crystal  symmetry  system  functional  result
RhVTi  P2/c  P = 10 GPa  r2SCAN  maximum first-shell Ti–neighbour separation r$_{max}$ 3.174 Å; relative volume variation -4.787 %
TiUCsTe$_5$  Pmma  ε$_{biax}$ = +0.8% in the (001) plane  PBEsol  maximum first-shell Ti–neighbour separation r$_{max}$ 3.058 Å; strain perpendicular to the (001) plane -0.365 %